[a mean-field microkinetic model on rev-vdW-DF2 (worse than guessing on published processes)] thermal ALD of Ru on Ru(0001) from Ru(dmpd)2, then NH3, then H2, doses: 10 Pa for 2 s then 100 Pa for 10 s then 100 Pa for 10 s, with 5 s purges, dmpd: 2,4-dimethylpentadienyl (remark: this model missed its lab check; the model has no sink for the precursor's carbon, so any that stays limits growth; self-limited growth): net number of Ru atoms deposited per unit area per cycle at 400 °C = 0.94 atoms/nm²
[r2SCAN+rVV10//rev-vdW-DF2] the reaction CH2OH* → CHOH* + H* on W(110) (remark: the same calculation in rev-vdW-DF2 missed its lab check): activation barrier relative to the adsorbed reactant = 0.54 eV